Simulation summary

At the PBE level, a neutral Al-on-Pt antisite defect in Pt2Al3 (P-3m1) (calculated in a cell of 30 atoms) shows a density of states within about 0.4 eV of the Fermi level of 0.189 states/eV per atom.
According to AM05, In2GaAl2P5 (Cm) has a computed widest gap near the Fermi level of 1.614 eV and a computed gap between filled and empty levels of 1.614 eV.
At the MACE-MPA-0 (machine-learned potential) level, LuAlGa2O6 (Cm) (remark: doubtful) shows an elastic Debye temperature of 499.4 K.
At the LDA level, a neutral Se vacancy in In4TeSeS2 (P3m1) (32-atom cell) shows a computed gap between filled and empty levels of 0.038 eV.
According to TPSS, the (001) facet of rock-salt PbTe (Fm-3m) (t_film = 16.1 Å) has an electron affinity of 3.62 eV. Experimentally, PbTe (Fm-3m) has an electron affinity of 4.7 eV.
At the GLLB-SC level, the (11-20) facet of SnGe2Se2Te (P3m1) (t_film = 4.1 Å) shows a computed smallest direct gap of 2.131 eV.
At the HSE06 level, a two-dimensional structure of Sb2Te3 (R-3m) (3 layers thick) shows an ionization potential of 4.72 eV.
At the MACE-MPA-0 (machine-learned potential) level, Y2CN3Br (Cmmm) shows a shear modulus (Hill average) of 28.07 GPa and a Young's modulus (Hill average) of 76.25 GPa.
According to PBEsol, a (101)-oriented slab of NiFe (thickness t ≈ 10 Å) has a lattice constant a of 2.467 Å, a lattice constant b of 4.310 Å, a mean distance to the nearest neighbour of 2.445 Å and a height between the outermost atoms of 8.048 Å.
At the PBE+D3(BJ) level, Ga substituting for W (next to 3 S and 3 Te) in WMoS3Te (P3m1) (1 in 6) shows a lattice constant a of 3.231 Å, a lattice constant c of 25.17 Å, a mean distance from the doped site to its 6 nearest neighbours of 2.715 Å and a change in volume per atom of 0.905 %.
According to PBE, the (0001) facet of β-Si3N4 (t_film = 7.3 Å) has a surface energy of 2.65 J/m2. In experiments on Si3N4 (phase not stated), the mean surface energy is 1.8 J/m² (powder, clean, not oxidised).
At the LDA level, V2CN (P4/mmm) shows a volume of 8.4 Å³/atom.
According to LDA, a substitutional Se impurity at the S site in AgBiS (Pnma) (sublattice concentration 1/8) (remark: doubtful: it includes the strain energy of another functional's geometry) has a substitution energy of 0.29 eV.
At the PBEsol level, the (110) facet of CoFe (Pm-3m) (t_film = 11.9 Å) shows a density of states within about 0.2 eV of the Fermi level of 0.683 states/eV per atom, a spin polarisation near the Fermi level of -53.36 % and a largest spin moment on one atom of 2.832 μB.
According to HSEsol, a substitutional Sb impurity at the Si site in Sn3SiGe4 (P3m1) (sublattice concentration 1/4) (remark: doubtful) has a net spin moment of the cell of 0.001 μB and a largest spin moment on one atom of 0.000 μB.
According to PET-OMAD-S (machine-learned potential), ZrTi2N3 (Immm) has a bulk modulus of 258 GPa.